Crystal; Symmetry; Method; Result
cubic Au3LaO12Sc4; No. 204; DFT (r2SCAN); "closest Au–O contact distance 2.03 Å; closest Sc–O contact distance 2.11 Å; closest La–O contact distance 2.70 Å"
ZrVSi2O7; C2; r²SCAN+U and HSE06; "wavenumber of the most intense infrared band 896 cm-1; band strength A of the most intense IR absorption 2221 km/mol; total infrared absorption intensity 10182 km/mol; highest polar longitudinal optical phonon frequency 1248 cm-1"